First-principles data

zinc-blende-structure ZnS(110), clean, etch step COF2(g) → COF (on 1 S) + F (on 1 Zn) (COF2 breaking its C-F bond), in-plane supercell area: 1.22 nm2 by r2SCAN+rVV10 -> Bader charge of the reacting Zn atom at the transition state 1.07 e, Bader charge of the reacting S atom at the transition state -0.57 e, Bader charge of the reacting C atom at the transition state 1.80 e, Bader charge of the reacting F atom at the transition state -0.65 e